DFT results

compound & space group & system & functional & remark & result \\
\hline
rhombohedral tetraaluminium tricarbide(01-15) & R-3m, no. 166 & outermost layer Al, subsurface Al and C, from the bulk band edges & r²SCAN & - & electron affinity 2.2 eV \\
V$_{1.25}$W$_{3.75}$Si$_{3}$ & I4/mcm, no. 140 & statistically disordered mixed crystal & r²SCAN & - & formation energy -0.3 eV per atom \\
LiBeP (lithium beryllium phosphide) & P4/nmm, no. 129 & $\mathrm{Li_{Be}}$ defect & r²SCAN with HSE06 band edges & - & transition level above valence band (0/-1) 0.03 eV; transition level below conduction band (0/-1) 1.74 eV \\
rock-salt burnt lime & Fm-3m, no. 225 & $\mathrm{Ce_{Ca}}$ defect, in the growth that favours it most & r²SCAN with HSE06 band edges & further charges may be stable & formation energy with Fermi level in mid gap -1.28 eV \\
MgTi3Zn4 & Pmmm & (001) surface, ending in TiZn over TiZn and TiZn & r²SCAN & - & work function 3.9 eV \\
dicalcium germanate & Pnma, no. 62 & $\mathrm{Sb_{Ge}}$ defect & HSE & - & emission width at 300 K (hole capture at charge 0) 0.82 eV \\
BaDyCuTe$_{3}$ (barium dysprosium copper telluride) & Cmcm, no. 63 & copper diffusing interstitially, ion charge: 1, path: the easiest & HSE06 on a learned potential's paths & - & migration barrier 0.76 eV \\
CrPSe3S & C2/m & (111) surface, ending in Se over CrS & r²SCAN+rVV10 & - & tensile surface stress averaged over directions 0.3 N/m \\
Ba$_{2}$BiInS$_{5}$ (barium bismuth indium sulfide) & Cmc2$_{1}$, no. 36 & neutral $\mathrm{V_{Ba}}$ defect, site 4a at 0 0.11 0, Ba-rich & r²SCAN+rVV10 & - & change of net moment 0.0 μB \\
Zr3Co2CuAl3 & P-62m & (10-10) surface, ending in half a plane of ZrCuAl over Al & r²SCAN & - & outer atoms move out from slab middle (Cu) -0.09 Å; outer atoms move out from slab middle (Al) 0.04 Å; outer atoms move out from slab middle (Zr) -0.25 Å \\
monoclinic HfO2 & P21/c & vacancy of O next to interstitial H & HSE & - & binding energy (positive if they attract) (v_O(+2) + H_i(+1) → v_O–H_i(+3)) -0.24 eV; binding energy (positive if they attract) (v_O(0) + H_i(-1) → v_O–H_i(-1)) 0.75 eV; binding energy (positive if they attract) (v_O(-1) + H_i(-1) → v_O–H_i(-2)) 0.64 eV \\
Mn$_{2}$NbSe$_{6}$ (manganese niobium selenide) & C2/m, no. 12 & (20-1) slab, outermost layer 2 Se, subsurface Se & r²SCAN+rVV10 & - & outer atoms move out from slab middle (Se) 0.02 Å \\